First-principles data

Formula  Space group  Case  Theory  Remark  Result
HfO2  Pca21  C on O's site next to interstitial H, in its lowest form at each charge  HSE06  not checked against measurements  variation in defect formation energy with Fermi level at the top of the valence band, charge state -1, isotropic volume change of -1.5% 155 meV; variation in defect formation energy with Fermi level at the top of the valence band, charge state -1, isotropic volume change of +1.5% -144 meV; ΔE$_{form}$ (-2% biaxial strain, (001) plane, q = -1, E$_{F}$ at VBM) 199 meV; ΔE$_{form}$ (+2% biaxial strain, (001) plane, q = -1, E$_{F}$ at VBM) -191 meV; formation energy relative to the unstrained crystal at -1% strain under [100] uniaxial stress, charge -1, Fermi energy at the valence band edge 26 meV; formation energy relative to the unstrained crystal at +1% strain under [100] uniaxial stress, charge -1, Fermi energy at the valence band edge -24 meV
substrate-free ZrO$_{2}$ film 4 cation layers thick, cut parallel to the (001) plane of the monoclinic P21/c crystal  -  H$_{2}$O uptake: 2 per 27 Å² per face  LDA on r2SCAN+rVV10 geometries  not checked against measurements  excess energy over the bulk monoclinic (P21/c) polymorph and free H$_{2}$O molecules at 0 K -159.4 meV per cation
gas-phase DEA channel InF$_{2}$(NH$_{2}$) + e⁻ → InF$_{2}$⁻ + NH$_{2}$  -  -  B2GP-PLYP-D3(BJ)//ωB97X-D3(BJ)  not checked against measurements  thermochemical onset at 0 K -0.35 eV
MgCp2 adsorbed on amorphous SiO2 with 4.1 OH per nm²  -  non-dissociative adsorption, θ = 0.69 nm⁻²  RPBE-D3//r2SCAN+rVV10  the same calculation in r2SCAN+rVV10 missed its lab check; partly dissociated, with a bond stretched by over 18%; one small patch, and a learned potential made the glass; the surface is metastable, as it has a lower form  E$_{ads}$ (negative for stable adsorption) -0.91 eV
bare TiN(100) surface  -  reaction SiMe3(NHSiMe3) → C6H18NSi2* + H* (by C-H scission, with the H going to the surface's N; SiMe3(NHSiMe3) = hexamethyldisilazane), lateral cell area: 1.16 nm²  r2SCAN+rVV10  not checked against measurements  ΔE$_{r}$ for forming the adsorbed products from the non-interacting reactants -0.17 eV
wurtzite AlN co-doped with Zn (4.17% of cation sites) and Ta (2.08% of cation sites)  -  fully relaxed, single Al$_{45}$Zn$_{2}$TaN$_{48}$ SQS, single domain  HSE06  not checked against measurements  piezoelectric modulus e$_{33}$ 1.58 C/m²; piezoelectric modulus e$_{31}$ -0.59 C/m²; piezoelectric modulus e$_{15}$ -0.32 C/m²; piezoelectric stress constant e$_{31}$,f of a clamped thin film -1.09 C/m²
chlorine-passivated Si(100)-2×1 surface with a single Cl on every dimer atom  -  C atom (in C2H5; bonded to 2 H and C, and to Si of the surface) of reacted AlEt3 (split into C4H10AlCl (with Cl from the slab, with no bond to the surface) and C2H5 (on Si)), areal coverage of 0.85 per square nanometer  r2SCAN+rVV10  other products may be lower  C-H bond distance 1.10 angstrom; C-C bond distance 1.52 angstrom; carbon–silicon bond distance to the surface 1.88 angstrom; height z (z = 0 at the top heavy atom of the adsorbate-free surface) 0.0 angstrom
hydrogenated amorphous silicon carbonitride (SiCN:H) with 39% H (modelled as Si36N22C28H54)  -  one CO molecule, at one cell's bottleneck, centred 2 Å from the nearest atom of the undisturbed glass, closest contact C to H 2.14 Å  r2SCAN on r2SCAN+rVV10 geometries  not checked against measurements; the glass is a bond-switching model; for the intact gas, which may also react with the glass  E$_{a}$ for permeation (highest transition state on the easiest route through the glass vs. the free gas) 0.57 eV; migration energy E$_{m}$ (deepest site to the peak of the lowest-barrier path across the glass) 0.54 eV
bixbyite In2O3  Ia-3  Fe on In's site, on the In site with 6 O neighbours at a mean 2.18 Å, net spin 3 μB at charge +2 and 4 μB at charge +1, in a metastable form at charge +1  DD-r2SCAN  such values missed their lab check  emission FWHM at 0 K for electron capture in charge state +2 0.48 eV
SF4 adsorbed on Si0.5Ge0.5(100)-(2×1), with one H on each dimer atom  -  coverage 0.82 per nm², intact  rev-vdW-DF2//r2SCAN+rVV10  not checked against measurements; one random arrangement of the alloy; at best metastable, as a reacted form is lower in r2SCAN+rVV10  E$_{ads}$ (negative for stable adsorption) -0.26 eV
gas-phase dissociative ionization e⁻ + ZnCl2(NCMe) → ZnCl(NCMe)⁺ + Cl + 2 e⁻  -  NCMe: acetonitrile  r2SCAN-D4//ωB97X-D3(BJ)  not checked against measurements  thermochemical onset at 0 K 10.42 eV
the reaction MoO2(acac)2* + O* → MoO2(CH3C(O)CHC(CH2)O)(acac)* + OH* on Mo(111)  -  acac: acetylacetonate  harmonic transition-state theory on rev-vdW-DF2  this method missed its lab check on barriers  log10(k$_{f}$/s⁻¹) at 200 °C, per site at unit coverages 6.2; log10(k$_{f}$/s⁻¹) at 300 °C, per site at unit coverages 7.3; log10(k$_{f}$/s⁻¹) at 400 °C, per site at unit coverages 8.1; log10 of the site-normalized backward rate constant in s⁻¹ at unit coverages, 300 °C 1.5
InGaZnO4  P2/m  Hg on Ga's site, Ga and Zn ordered in rows, charge 0, spin 1/2, about Cs symmetry, nucleus: Zn with 5 O at 1.98 to 2.18 Å, 2.07 Å from the atom with the most spin, mean of 2 alike  r2SCAN on HSE06 geometries  the isotropic part lacks core polarization  ⁶⁷Zn Fermi contact parameter a -8.10 MHz; ⁶⁷Zn dipolar hyperfine coupling T (A∥ = a$_{iso}$ + 2T) 0.82 MHz
cubic copper  Fm$\bar{3}$m  indium impurity atom on the (111) facet, unreconstructed vicinal (557) surface, A-type steps, terrace width 12.4 Å, one In per 7.6 Å of step length, relative to In substituting for a surface Cu atom at the terrace center  RPBE on rescaled PBEsol geometries  not checked against measurements; sensitive to the k-mesh  substitutional site energy at a step-edge Cu position -0.10 eV; substitutional site energy at a surface-layer Cu position at the step bottom 0.24 eV; site energy as a step-attached adatom (extra Cu atom referenced to the bulk) 0.00 eV; site energy as a terrace adatom (extra Cu atom referenced to the bulk) 0.37 eV
CH$_{4}$* on Si-terminated NiSi$_{2}$(111)  -  -  rev-vdW-DF2  this method missed its lab check on binding energies  harmonic free energy of adsorption at 10 Pa and 200 °C 0.66 eV; harmonic free energy of adsorption at 10 Pa and 300 °C 0.80 eV; harmonic free energy of adsorption at 10 Pa and 400 °C 0.95 eV
rutile germania  -  V_Ge, q = -4  HSE06  a lower structure may have been missed; this charge state may not be the stable one  d(vac–O) for the 6 O atoms closest to the vacancy 2.00 angstrom
clean W(110) surface  -  reaction Si(nPr)Cl3 → SiC3H7Cl* + Cl* + Cl* (in which further bonds part too; Si(nPr)Cl3 = trichloro(propyl)silane), lateral cell area: 1.13 nm²  optB88-vdW//r2SCAN+rVV10  r2SCAN+rVV10 missed its lab check on barriers; a lower path may exist  surface reaction barrier starting from the adsorbed state 0.43 eV; ΔE‡ relative to the separated reactants -0.46 eV
wurtzite GaN  P63mc  N on Ga's site, charge +3, spin 1/2, about Cs symmetry  DD-PBE0 on HSE06 geometries  -  spin population summed over all Ga atoms -0.01 electrons; spin population summed over all N atoms 1.00 electrons
electron-attachment-induced cleavage of vapor-phase InH$_{3}$(PH$_{3}$) into neutral InH$_{2}$(PH$_{3}$) and the atomic hydrogen anion  -  -  CCSD(T)//ωB97X-D3(BJ)  not checked against measurements  thermochemical onset at 0 K 2.38 eV
BO* ⟶ B* + O* dissociation on the Si-terminated (111) facet of TiSi$_{2}$ (C54 phase)  -  -  RPBE//rev-vdW-DF2  the surface itself rearranges  activation energy (E$_{a}$) relative to the adsorbed reactant state 1.37 eV
BH overlayer on Ru(0001)  -  simulation cell of 1.02 nm² in the surface plane  optB88-vdW//rev-vdW-DF2  -  E$_{f}$ per adsorbate at 21.6 nm⁻² (average, referenced to BH$_{3}$(g) and H$_{2}$(g)) -1.35 eV; E$_{f}$ per adsorbate at 23.6 nm⁻² (average, referenced to BH$_{3}$(g) and H$_{2}$(g)) -1.26 eV
extra S atom on the surface of free-standing puckered monolayer SnS  -  -  HSE06  one charge is never the lowest in HSE06 (negative U); an unsure charge correction; such values missed their lab check  (+2/+1) double donor level above the valence band 0.29 eV; (+2/+1) double donor level below the conduction band 1.94 eV; CTL (+2/+1) w.r.t. vacuum -4.92 eV
freestanding Hf$_{0.5}$Zr$_{0.5}$O$_{2}$ membrane with (110) faces and 6 cation layers, derived from the tetragonal P42/nmc polymorph  -  orientation given in the axes of a 3.6 × 3.6 × 5.2 Å cell, Hf planes alternating with Zr planes, 3 H$_{2}$O per surface, in-plane cell area 26 Å²  r2SCAN on r2SCAN+rVV10 geometries  not checked against measurements  excess energy over the bulk monoclinic (P21/c) polymorph and free H$_{2}$O molecules at 0 K -48.4 meV per cation; bulk energy of the parent phase with respect to monoclinic P21/c bulk 114.1 meV per cation
zinc-blende copper(I) bromide  -  -  r2SCAN+rVV10//rev-vdW-DF2  not checked against measurements  harmonic-phonon reaction enthalpy for formation from solid Cu and Br$_{2}$ gas (298 K, 1 bar) -0.451 eV per atom